DFT results

[DFT-PBEsol] SrPdGe3 (I4mm), at 5 GPa (remark: without LO-TO splitting): highest Γ-point phonon frequency = 245 cm-1
[DFT-PBEsol] SrYAgS3 (Cmcm) (remark: without LO-TO splitting): highest Γ-point phonon frequency = 296 cm-1
[DFT-r2SCAN] Sr3AlO (Pm-3m) (remark: without LO-TO splitting): highest Γ-point phonon frequency = 239 cm-1
[DFT-HSE06] LaMo2Si2C (P4/mmm), uniaxial ε_[110] = +2.4%, ε⊥ = 0 (remark: without LO-TO splitting): highest Γ-point phonon frequency = 493 cm-1
[DFT-HSE06] HgZn4SeTe4 (Cm), +1.5% biaxial strain in (001), no Poisson relaxation (remark: without LO-TO splitting): highest Γ-point phonon frequency = 196 cm-1
[DFT-PBEsol] LuAgOS (Cmme), on the lattice of LuAuOS (remark: without LO-TO splitting): highest Γ-point phonon frequency = 525 cm-1
[DFT-HSE06] Heusler HfCu2Al (remark: without LO-TO splitting): highest Γ-point phonon frequency = 257 cm-1
[PET-OMat-S (machine-learned potential)] dimanganese boride (I4/mcm), at 8 GPa (remark: without LO-TO splitting): highest Γ-point phonon frequency = 639 cm-1
[DFT-r2SCAN] TiNbTa4 (F-43m) (remark: without LO-TO splitting): highest Γ-point phonon frequency = 262 cm-1
[DFT (LDA)] CsMgBiBr6 (P312) (remark: without LO-TO splitting): highest Γ-point phonon frequency = 253 cm-1
[MACE-MPA-0 (machine-learned potential)] Cs2AuAs (Cmcm) (remark: doubtful: it relaxed to a cell whose proportions differ from the given one's by over 8%; without LO-TO splitting): highest Γ-point phonon frequency = 194 cm-1
[DFT-r2SCAN] InGaB2N4 (Amm2), +3.6% uniaxial strain along [010] (remark: without LO-TO splitting): highest Γ-point phonon frequency = 931 cm-1